First-principles data

Cl6NpSnTl [P-31c]
functional: r2SCAN+U
onset of opposite-spin states below the top of the valence band: 0.74 eV
energy of the other spin channel's band edge above the conduction band minimum: 0.48 eV

MoNi [P21/m]
functional: r2SCAN meta-GGA
average Bader volume of Mo: 14.0 Å3
average Bader volume of Ni: 11.8 Å3

Na4SSe [I4_1/amd]
functional: r2SCAN+rVV10
V/N: 24.1 Å^3/atom

In4Rh5Y [P4/mmm]
functional: r2SCAN meta-GGA
average Bader volume of Y: 13.7 Å3
average Bader volume of Rh: 19.2 Å3
average Bader volume of In: 15.3 Å3

SiOF2 [P21]
functional: r2SCAN+rVV10
electron effective mass along the b axis: 0.57 m_e
electron effective mass along the a axis: 0.58 m_e
electron effective mass along the c axis: 0.59 m_e

Ag2BaF8Ga [P-1]
functional: r2SCAN meta-GGA
average spin moment per Ag atom including induced moments: 0.50 Bohr magnetons

AlSi2Ta5 [I4/mcm]
functional: r2SCAN meta-GGA
average Bader volume of Ta: 16.7 Å3
average Bader volume of Al: 13.7 Å3
average Bader volume of Si: 16.1 Å3

F4FeMg [Cmmm]
functional: HSE06 hybrid DFT
maximum absolute local magnetic moment on Fe (atomic-sphere integration): 3.48 Bohr magnetons

CaLa2Ni3Pt6 [R-3m]
functional: r2SCAN meta-GGA
average net Bader charge per Ca atom: 1.45 e
average net Bader charge per La atom: 1.53 e
average net Bader charge per Ni atom: 0.10 e
average net Bader charge per Pt atom: -0.80 e

NiPdZnZr [F-43m]
functional: r2SCAN meta-GGA
optical absorption per unit volume of a small spherical particle in water between 400 and 700 nm: 16 μm²/μm³
optical absorption per unit volume of a small spherical particle in water between 700 and 1350 nm: 9.6 μm²/μm³

FrS5SiTa [P-1]
functional: HSE06 hybrid DFT
theoretical energy gap: 1.65 eV

Ag2Ca4Ga [R-3m]
functional: r2SCAN meta-GGA
ε″ (interband, 0.5 eV): 60
ε″ (interband, 0.75 eV): 48
ε″ (interband, 1 eV): 54
ε″ (interband, 1.25 eV): 32
ε″ (interband, 1.5 eV): 18
ε″ (interband, 2 eV): 6.5